When an O atom (bonded to 1 In and 2 Ga; 3.23 Å from the defect) at an O vacancy holding one H (charge +1; as H on metal; the missing O was bonded to 2 In and 1 Zn; nearest metals In at 2.0 Å, In at 2.2 Å, Zn at 2.6 Å, Ga at 3.4 Å and Ga at 3.6 Å) in amorphous InGaZnO4 is calculated with DFT (r2SCAN) (remark: such values missed their lab check; a learned potential made the glass; includes a lasting rearrangement of the glass), the quadrupole coupling C_Q of ¹⁷O is 5.39 MHz and the field-gradient asymmetry η is 0.12.